First-principles data

HSE06 hybrid DFT predicts that Ag3SO4F (P-43m) (-2% uniaxial strain along [110]) has a density of 5.644 g/cm³, a mean distance to the nearest neighbour of 1.931 Å, a shortest distance from O to its first shell of neighbours of 1.477 Å, a longest distance from O to its first shell of neighbours of 1.480 Å and a mean transverse strain of 0.940 %.

DFT (PBEsol) predicts that ordered Mg0.5Cd0.5S (R-3m) has a density of 3.491 g/cm³, a mean distance to the nearest neighbour of 2.381 Å and a lattice constant a of 3.931 Å.

DFT (PBEsol) gives InGa (P21/m) a density of 7.042 g/cm³, a mean distance to the nearest neighbour of 2.934 Å, a lattice constant a of 3.195 Å, a lattice constant b of 4.097 Å, a lattice constant c of 6.670 Å and a β of the conventional cell of 94.71 °.

r2SCAN meta-GGA gives FeGeF6 (R-3) a density of 4.142 g/cm³, a mean distance to the nearest neighbour of 1.837 Å, a lattice constant a of 5.007 Å, a lattice constant c of 13.43 Å and a mean distance from the Ge site to its 6 nearest neighbours of 1.805 Å.

HSE06 hybrid DFT gives GaNaGe (P63/mmc) a density of 3.830 g/cm³, a mean distance to the nearest neighbour of 2.737 Å, a lattice constant a of 4.184 Å, a lattice constant c of 9.456 Å and a mean distance from the Na site to its 12 nearest neighbours of 3.380 Å.

DFT (PBEsol) predicts that WInN3 (P21/m) has a density of 7.422 g/cm³, a mean distance to the nearest neighbour of 1.931 Å, a lattice constant a of 5.761 Å, a lattice constant b of 3.425 Å, a lattice constant c of 7.858 Å and a β of the conventional cell of 100.6 °.

r2SCAN meta-GGA predicts that CdPt3 (P-6m2) has a density of 18.04 g/cm³, a mean distance to the nearest neighbour of 2.826 Å, a lattice constant a of 2.826 Å, a lattice constant c of 9.288 Å and a mean distance from the Cd site to its 12 nearest neighbours of 2.828 Å.

r2SCAN meta-GGA predicts that Ac4Se3SCl4 (P-43m) has a density of 5.890 g/cm³, a mean distance to the nearest neighbour of 3.100 Å, a lattice constant a of 7.191 Å, a mean distance from S to its 4 nearest neighbours of 3.072 Å and a mean distance from Se to its 4 nearest neighbours of 3.128 Å.

r2SCAN meta-GGA predicts that ordered Ti2In0.5Al0.5 (P-6m2) has a density of 5.288 g/cm³, a mean distance to the nearest neighbour of 2.666 Å, a lattice constant a of 4.640 Å, a lattice constant c of 5.614 Å and a mean distance from the Ti site to its first shell of neighbours of 2.949 Å.

r2SCAN meta-GGA gives AuAgBa2O4 (C2/m) a density of 7.436 g/cm³, a mean distance to the nearest neighbour of 2.188 Å, a lattice constant a of 7.365 Å, a lattice constant b of 10.17 Å, a lattice constant c of 3.838 Å and a β of the conventional cell of 90.18 °.

HSE06 hybrid DFT gives TaTl2NaO4 (Cm) a density of 7.151 g/cm³, a mean distance to the nearest neighbour of 2.077 Å, a lattice constant a of 10.32 Å, a lattice constant b of 6.301 Å, a lattice constant c of 5.695 Å and a β of the conventional cell of 121.9 °.

r2SCAN meta-GGA gives PtYLiSi (F-43m) a density of 7.958 g/cm³, a mean distance to the nearest neighbour of 2.786 Å, a lattice constant a of 6.433 Å and a mean distance from the Si site to its 8 nearest neighbours of 2.786 Å.

r2SCAN+D3(BJ) predicts that TiWS3Te (P3m1) has a density of 6.267 g/cm³, a mean distance to the nearest neighbour of 2.475 Å, a lattice constant a of 3.342 Å, a lattice constant c of 12.48 Å and a mean distance from the Ti site to its 6 nearest neighbours of 2.437 Å.

HSE06 hybrid DFT predicts that Be2HgZnSe4 (P3m1) has a density of 5.823 g/cm³, a mean distance to the nearest neighbour of 2.334 Å, a lattice constant a of 3.881 Å, a lattice constant c of 13.12 Å and a mean distance from the Se site to its 4 nearest neighbours of 2.415 Å.

DFT (PBEsol) predicts that Ru2CaS5O (Cm) has a density of 4.817 g/cm³, a mean distance to the nearest neighbour of 2.155 Å, a lattice constant a of 6.234 Å, a lattice constant b of 10.42 Å, a lattice constant c of 4.445 Å and a β of the conventional cell of 91.97 °.

HSE06 hybrid DFT predicts that AlGaPBi (Cc) has a density of 5.494 g/cm³, a mean distance to the nearest neighbour of 2.474 Å, a lattice constant a of 8.356 Å, a lattice constant b of 8.355 Å, a lattice constant c of 7.168 Å and a β of the conventional cell of 125.6 °.

r2SCAN meta-GGA predicts that vanadium phosphide (I41md) has a density of 5.163 g/cm³, a mean distance to the nearest neighbour of 2.376 Å, a lattice constant a of 3.156 Å, a lattice constant c of 10.58 Å and a shortest distance from V to another atom of 2.376 Å. Experiment gives VP (P63/mmc) a density of 4.993 g/cm³ (X-ray).

r2SCAN meta-GGA gives CsVTe3 (C2221) a density of 5.335 g/cm³, a mean distance to the nearest neighbour of 2.821 Å, a lattice constant a of 8.085 Å, a lattice constant b of 14.26 Å, a lattice constant c of 6.121 Å and a mean distance from the Te site to its first shell of neighbours of 2.600 Å.

HSE06 hybrid DFT predicts that Bi2AgK2Rb3 (R-3m) has a density of 4.244 g/cm³, a mean distance to the nearest neighbour of 3.381 Å, a lattice constant a of 6.226 Å, a lattice constant c of 30.08 Å and a mean distance from Bi to its nearest neighbour of 2.774 Å.

r2SCAN+D3(BJ) predicts that SnHf2Se4Te2 (P3m1) has a density of 6.991 g/cm³, a mean distance to the nearest neighbour of 2.735 Å, a lattice constant a of 3.851 Å, a lattice constant c of 19.36 Å and a mean distance from the Sn site to its 6 nearest neighbours of 2.805 Å.

r2SCAN meta-GGA predicts that HfZn2SiO6 (R3) has a density of 7.230 g/cm³, a mean distance to the nearest neighbour of 1.859 Å, a lattice constant a of 5.054 Å, a lattice constant c of 13.49 Å and a mean distance from the Hf site to its 6 nearest neighbours of 2.083 Å.

HSE06 hybrid DFT predicts that VCdMgO4 (Cm) has a density of 4.879 g/cm³, a mean distance to the nearest neighbour of 1.925 Å, a lattice constant a of 11.57 Å, a lattice constant b of 3.169 Å, a lattice constant c of 5.070 Å and a β of the conventional cell of 112.8 °.

r2SCAN meta-GGA gives In2Cu2Pd2TiZr (P-4m2) a density of 8.959 g/cm³ and a mean distance to the nearest neighbour of 2.746 Å.

HSE06 hybrid DFT gives silicon disulfide (Pnnm) a density of 3.022 g/cm³, a mean distance to the nearest neighbour of 2.219 Å, a lattice constant a of 5.338 Å, a lattice constant b of 5.794 Å, a lattice constant c of 3.277 Å and a mean distance from the Si site to its 6 nearest neighbours of 2.310 Å. In the lab, SiS2 (orthorhombic, Ibam) shows a density of 2.02 g/cm³.